compound  symmetry  theory  formation energy [eV per atom]
Cs2Rb3PuO6  C2/m  r2SCAN+U  -2.03
MnFeCo2P2  Pmc2_1  r²SCAN  -0.48
NiSn3F9  Cc  r2SCAN+U  -2.34
TlNbB2O6  Pna2_1  r²SCAN  -2.48
SrAl2P2  P63/mmc  r²SCAN  -0.86
RbPdF4  C2/c  r²SCAN  -2.08
NaPd2PtSi2  Imm2  r²SCAN  -0.67
MgHf3Ru4  P4/mmm  r²SCAN  -0.65
Ta6CoSn2  P-62m  r²SCAN  -0.04
Pa2Co4GaP3  P-4m2  r²SCAN  -0.88
Co7Ir3  Amm2  r²SCAN  0.05
NaDyIn2Cl6  R3  r2SCAN+rVV10  -1.91
C3H7CdNO6  Pna2_1  r2SCAN+rVV10  -0.91
V2WIr3  P4/mmm  r²SCAN  -0.46
Ba4Nb3O12  P6_3mc  r²SCAN  -3.04
C12H11Br2HgN3O2  P-1  r2SCAN+rVV10  -0.17
ZrVI6  P-31m  r2SCAN+U+rVV10  -0.95
Tl3NpBr7  Cm  r2SCAN+rVV10  -1.24
MgNi2(SeO3)2Cl2  C2/m  r2SCAN+U  -1.32
InCrAsO6  P4_2nm  r2SCAN+U  -1.70
KNaRuCl6  P-31c  r2SCAN+rVV10  -1.42
Mg3Ni2In7  Cmmm  r²SCAN  -0.10
SrCaMgSi2O7  P2_1  r²SCAN  -3.23
6H-perovskite Ba4Sb2O9  P6_3/mmc  r²SCAN  -2.47